DFT results

Calculations on a vacuum-separated Hf0.5Zr0.5O2 (-111) slab containing 6 cation layers and constructed from the monoclinic structure (space group P21/c) (Hf and Zr in alternate planes, 2×1 cell, bare, doped with 1 Si for Hf per 88 Å² cell, dopants in the outermost cation layer) with PBEsol on r²SCAN+rVV10 geometries (remark: not checked against measurements) yield a Si dopant formation energy with α-cristobalite as the source and m-HfO2 as the sink of 0.857 eV per Si and a Δ(E_vac,near − E_vac,far) on doping (faces near to and far from the dopants) of 0.41 eV.
Calculations on a free-standing (0001) La2O3 slab (hexagonal, P-3m1) comprising 6 cation layers (indexed on a 3.9 × 3.9 × 6.1 Å cell, 2×2 cell, bare, doped with 1 Si for La and 1 N for O per 53 Å² cell, dopants in the middle layers) with r²SCAN on r²SCAN+rVV10 geometries (remark: not checked against measurements) yield a solution energy (taking up α-cristobalite and NH3 and giving off hexagonal La2O3 and H2O) of 3.377 eV per Si and a magnitude of the doping-induced change in the vacuum-level step of 0.31 eV.